Simulation summary

[DD-PBE0 on HSE06 geometries] wurtzite aluminum nitride (P6_3mc), Mg_{Al}–Be_{Al}, q = 0, S = 1, approximate C1 symmetry: net spin on all the Al atoms = 0.01 electrons, net spin on all the Be atoms = 0.01 electrons, net spin on all the Mg atoms = 0.03 electrons, net spin on all the N atoms = 1.95 electrons
[RPBE + harmonic transition-state theory on rescaled r2SCAN geometries and vibrations] single N atom inserted into amorphous Ta50C25N25, avg. over cells, w/o tunneling (remark: not checked against measurements; a most stable site has a host atom moved to another place, and a lower one may have been missed; a cell of the glass isn't fully settled; the settled glass's own saddles weren't calculated, which makes the barrier unsure; leaves out a cell with no converged saddle; exchange with the host's own atoms wasn't searched, and may be easier; for H in metallic glasses such barriers are mostly above the measured ones; a learned potential made the glass; may be off by several orders of magnitude): log10 of the diffusivity in m²/s (25 °C) = -58.1, log10 of the diffusivity in m²/s (100 °C) = -47.8, log10 of the diffusivity in m²/s (400 °C) = -29.4
[HSE06] A-type lanthana, O_{i}–Zr_{La}, most stable geometry for each charge state (remark: not checked against measurements): change in formation energy at a hydrostatic volume change of -1.5% (charge +1, Fermi level at the valence band top) = 41 meV, change in formation energy at a hydrostatic volume change of +1.5% (charge +1, Fermi level at the valence band top) = -45 meV, change in formation energy at -2% biaxial strain in the (001) plane (charge +1, Fermi level at the valence band top) = -76 meV, change in formation energy at +2% biaxial strain in the (001) plane (charge +1, Fermi level at the valence band top) = 105 meV, change in formation energy at -1% strain under uniaxial stress along [100] in the most favourable orientation (charge +1, Fermi level at the valence band top) = -37 meV, change in formation energy at +1% strain under uniaxial stress along [100] in the most favourable orientation (charge +1, Fermi level at the valence band top) = -25 meV
[HSE06] monoclinic zirconium dioxide, Cu_{Zr} center, net spin moment: 0 μB for charge -1, 1 μB for charge -2 (remark: the spin is unsure; the host also self-traps holes; such barriers missed their lab check, and real ones can be far lower): classical capture barrier from the configuration-coordinate curves (hole capture at charge -2) = 0.03 eV, Marcus capture barrier (hole capture at charge -2) = 0.02 eV